{"compound": "the gas-phase dissociative electron attachment e⁻ + InMe(O2CH) → In(O2CH) + CH3⁻", "method": "ωB97M-V//ωB97X-D3(BJ)", "remark": "not checked against measurements", "thermodynamic threshold energy at 0 K [eV]": 0.69}
{"compound": "CsCl-type nickel monoaluminide", "system": "(111) top surface, current in that plane and perpendicular to [10-1], single crystal with fully diffuse surfaces", "method": "r²SCAN + a Boltzmann size-effect model", "remark": "not checked against measurements; its bulk resistivity comes from a calculation that missed its lab check", "resistivity at 295 K for a film thickness of 5 nm [μΩ-cm]": 13.8, "resistivity at 295 K for a film thickness of 10 nm [μΩ-cm]": 9.67, "resistivity at 295 K for a film thickness of 20 nm [μΩ-cm]": 7.50}